Compound  System  Functional  Remark  ⁶⁹Ga nuclear quadrupole coupling eQV_zz/h [MHz]  Local spin population from Voronoi analysis [electrons]
wurtzite GaN  Al$_{Ga}$–F$_{i}$ complex, charge 0, spin 1/2, about Cs symmetry, nucleus: Ga with 4 N at 1.94 to 1.95 Å, 1.94 Å from the atom with the most spin, mean of 2 alike  r2SCAN on HSE06 geometries  this charge is never the stable one  18.2  -0.007
monoclinic Ga$_{2}$O$_{3}$  Ca$_{Ga}$–Cl$_{O}$ complex, charge +2, spin 1, on the Ga site with 4 O at a mean 1.84 Å and the O site with 3 Ga at a mean 1.91 Å, about C1 symmetry, nucleus: Ga with 4 O at 1.81 to 1.89 Å, 1.89 Å from the atom with the most spin  r2SCAN on HSE06 geometries  -  31.2  -0.005